Simulation summary

Crystal & System & Theory & ¹³C isotropic hyperfine parameter a_iso [MHz] & Anisotropic ¹³C HFC A_aniso (A∥ = A_iso + 2A_aniso) [MHz] & Spin density integrated over the atom's Voronoi cell [electrons] & Atomic s spin population ρs (PAW sphere) [electrons] & Site-projected net spin of p character (PAW sphere) [electrons] \\
\hline
4H-silicon carbide & nearest-neighbor Mg_Si–Al_Si pair, 4H polytype, charge -1, spin 1, on the hexagonal site of Si and the quasi-cubic site of Si, about Cs symmetry, nucleus: C with 2 Si at 1.82 to 1.83 Å, 1 Al at 1.96 Å and 1 Mg at 2.13 Å, with the most spin & HSE06 & 21.2 & 26.3 & 0.584 & 0.016 & 0.310 \\